Calculations on a lone Rh adatom on a coherently strained 2 ML Rh overlayer on Cu(111) with transition-state theory on PBEsol (remark: not checked against measurements; a lower route may have been missed; the adatom is partly embedded, or the surface buckles under it; the added element's arrangement is assumed; the prefactor is assumed, and may be tenfold off) yield a kex per path, adatom ↔ surface atom (T = 25 °C) of 0.0043 s⁻¹, a kex per path, adatom ↔ surface atom (T = 100 °C) of 6.0 s⁻¹, a kex per path, adatom ↔ surface atom (T = 250 °C) of 25000 s⁻¹ and a kex per path, adatom ↔ surface atom (T = 400 °C) of 2.7e+06 s⁻¹. Calculations on a single Zn adatom on Al(100) with transition-state theory on RPBE with r²SCAN+rVV10's prefactor (remark: the same calculation in r2SCAN+rVV10 missed its lab check on barriers; the prefactor is assumed, and may be tenfold off) yield a kex per path, adatom ↔ surface atom (T = 25 °C) of 8.3e+06 s⁻¹, a kex per path, adatom ↔ surface atom (T = 100 °C) of 1.3e+08 s⁻¹, a kex per path, adatom ↔ surface atom (T = 250 °C) of 2.9e+09 s⁻¹ and a kex per path, adatom ↔ surface atom (T = 400 °C) of 1.6e+10 s⁻¹.